Simulation summary

compound, symmetry, theory, result
Ga1 Nb6 Pt1, "I4/mmm, tetragonal", r2SCAN meta-GGA, plasma frequency 3.73 eV; rms Fermi velocity 3.34 ×10⁵ m/s; resistivity times mean free path 12.8 ×10⁻¹⁶ Ω m²; lowest plasma frequency 3.48 eV; highest plasma frequency 3.86 eV; resistivity times mean free path along best axis 12.0 ×10⁻¹⁶ Ω m²
Fe4 Mo1 Ru1, "F-43m, cubic", r2SCAN meta-GGA, log moment slope with log volume 1.37; hydrostatic bulk modulus 187 GPa
Br6 Cd2 Na1 Tl1, "C2/c, monoclinic", r²SCAN+rVV10, "electrons per atom (filled shells, Tl 6s) 2.0; band centre from the valence band top (filled shells, Tl 6s) -3.19 eV; electrons per atom (filled shells, Tl 6p) 0.8; electrons per atom (filled shells, Cd 4d) 10; band centre from the valence band top (filled shells, Cd 4d) -7.73 eV; electrons per atom (filled shells, Br 4p) 5.6"
Ga1 Ge4 La2 Rh3, "P-4m2, tetragonal", r2SCAN meta-GGA, states at the Fermi level per eV per atom of its element (La 5d) 0.66; states at the Fermi level per eV per atom of its element (La 4f) 0.093; states at the Fermi level per eV per atom of its element (Rh 4d) 0.52; states at the Fermi level per eV per atom of its element (Ga 4s) 0.066; states at the Fermi level per eV per atom of its element (Ga 4p) 0.22; states at the Fermi level per eV per atom of its element (Ge 4s) 0.037
MnPt12In3, P4/mmm, r2SCAN meta-GGA, log moment slope with log volume 0.51; hydrostatic bulk modulus 220 GPa
B1 Hf1 Nb1 Sn1, "P-3m1, trigonal", r2SCAN meta-GGA, shear modulus 79.5 GPa; Young's modulus 198 GPa; Poisson ratio 0.25; density 9.52 g/cm³; hydrostatic bulk modulus 129 GPa; universal anisotropy index 0.39
As2 Ba1 O1 Ti2, "P4/mmm, tetragonal", r2SCAN meta-GGA, mean Bader basin volume (Ba) 26.9 Å³; mean Bader basin volume (Ti) 10.0 Å³; mean Bader basin volume (As) 30.9 Å³; mean Bader basin volume (O) 12.4 Å³
Al2 Pt2 Rh1 Sn1 Y3, "Amm2, orthorhombic", r2SCAN meta-GGA, energy of formation -1.12 eV per atom
Br1 I3 Ru1, "P2_1/m, monoclinic", r²SCAN+rVV10, hole mass (along b) 1.5 m_e; hole mass (at 22° from [10−1]) 1.9 m_e; hole mass (at 18° from [101]) 3.5 m_e
TmCd3, Cmcm, r2SCAN meta-GGA, interband ε2 (0.5 eV) 63; interband ε2 (0.75 eV) 45; interband ε2 (1 eV) 33; interband ε2 (1.25 eV) 30; interband ε2 (1.5 eV) 24; interband ε2 (2 eV) 15
Mn1 Sb1 Te1, "P3m1, trigonal", r²SCAN+rVV10, net moment 0.00 μB per atom
Tl2HI2, C2/m, r²SCAN+rVV10, theoretical band gap 2.23 eV